According to BEEF-vdW, on RPBE's structures, the (0001) surface of Ti2AlB6 (P6/mmm) (slab: large) has an energy of adsorption Ead of chlorine at the BEEF-vdW level of -2.16 eV, a BEEF-vdW adsorption energy of OH of -1.79 eV and a chlorine adsorption energy minus OH adsorption energy calculated with the BEEF-vdW functional of -0.37 eV. According to BEEF-vdW, on RPBE's structures, the (100) surface plane of AgMg₈Cd₇Te₁₆ (silver magnesium cadmium telluride) (P4̄) (slab: large) has an energy of adsorption Ead of chlorine at the BEEF-vdW level of -0.82 eV. According to BEEF-vdW, on RPBE's structures, the AlB2-type ScZn₂(101̄1) surface (slab: large) has an energy of adsorption Ead of chlorine at the BEEF-vdW level of -2.17 eV, a BEEF-vdW adsorption energy of OH of -1.46 eV and a chlorine adsorption energy minus OH adsorption energy calculated with the BEEF-vdW functional of -0.71 eV. According to BEEF-vdW, on RPBE's structures, the (001) surface plane of TiSnTe (titanium tin telluride) (P4/nmm) (slab: large) has an energy of adsorption Ead of chlorine at the BEEF-vdW level of -0.77 eV. According to BEEF-vdW, on RPBE's structures, the (0001) surface of PtTi4Te8 (P-3m1) (slab: large) has an energy of adsorption Ead of chlorine at the BEEF-vdW level of -0.11 eV. At the BEEF-vdW, on RPBE's structures level, the (0001) surface plane of NiTi₄Te₈ (nickel titanium telluride) (P3m1) (slab: large) shows an energy of adsorption Ead of chlorine at the BEEF-vdW level of 0.30 eV. According to BEEF-vdW, on RPBE's structures, the (111) surface plane of RuAl₆ intermetallic (Cmcm) (slab: large) has an energy of adsorption Ead of chlorine at the BEEF-vdW level of -1.83 eV, a BEEF-vdW adsorption energy of OH of -1.78 eV and a chlorine adsorption energy minus OH adsorption energy calculated with the BEEF-vdW functional of -0.05 eV.